When UCu2As2 (space group P-3m1) is calculated with PBEsol+SOC, the DOS within ~0.4 eV of EF is 0.952 states/eV per atom, the max. atomic spin moment ms is 1.701 μB and the max. abs. orbital moment on a single atom is 2.283 μB. When Hf substituting for Sc (3-fold site) in Sc3P2Bi (space group P63/mmc) (1 in 18) is calculated with DFT (PBEsol), the DOS within ~0.4 eV of EF is 0.414 states/eV per atom. We ran OFR2 on neutral interstitial H in TaIr7 (space group Fm-3m) (32-atom cell) and found that its DOS within ~0.4 eV of EF is 0.724 states/eV per atom. We ran r2SCAN+D3(BJ) on a neutral Y vacancy in YAlSi (space group I41md) (30-atom cell) and found that its DOS within ~0.4 eV of EF is 0.268 states/eV per atom. When neutral Ru on the In site in Nb2Ru3In (space group P4/mmm) (24-atom cell) is calculated with rev-vdW-DF2, the DOS within ~0.4 eV of EF is 0.900 states/eV per atom. When Nb2W2S7Te (space group P3m1) is calculated with r2SCAN+D3(BJ)-ATM, the DOS within ~0.4 eV of EF is 0.430 states/eV per atom. We ran DFT (PBEsol) on Pd substituting for Au (site 2 of 4) in Au9AgIn2 (space group P4/mmm) (1 in 18) and found that its DOS within ~0.4 eV of EF is 0.316 states/eV per atom. We ran hybrid DFT (HSE06) on AuInTe4 (space group P-1) (remark: doubtful) and found that its DOS within ~0.4 eV of EF is 0.186 states/eV per atom. When a neutral Ge vacancy in Ag3GeS4 (space group Pmn21) (32-atom cell) is calculated with hybrid DFT (HSE06), the DOS within ~0.4 eV of EF is 0.386 states/eV per atom. When a neutral vacancy on the Au sublattice (site 2 of 4) in Au7Ag3 (space group P-1) (30-atom cell) is calculated with HISS (remark: doubtful), the DOS within ~0.4 eV of EF is 0.205 states/eV per atom. When Ba3Cu4P4 (space group P-3m1) is calculated with SOGGA, the DOS within ~0.4 eV of EF is 0.446 states/eV per atom. We ran DFT (r2SCAN) on La substituting for Ba in BaAu2In (space group R-3m) (1 in 8) and found that its DOS within ~0.4 eV of EF is 0.563 states/eV per atom. We ran DFT (r2SCAN) on a neutral Rh-on-Hf antisite in Hf3Rh3Ni2B (space group P-62m) (27-atom cell) and found that its DOS within ~0.4 eV of EF is 0.429 states/eV per atom. We ran WC on a neutral vacancy on the Si sublattice in Ag3SiTe4 (space group Pmn21) (32-atom cell) and found that its DOS within ~0.4 eV of EF is 0.510 states/eV per atom. When Zr5Te4 (space group I4/m) is calculated with DFT (LDA), the DOS within ~0.4 eV of EF is 0.692 states/eV per atom. We ran r2SCAN+SOC on a neutral Ru-on-Sc antisite in ScNbRuRh (space group F-43m) (32-atom cell) and found that its DOS within ~0.4 eV of EF is 0.707 states/eV per atom.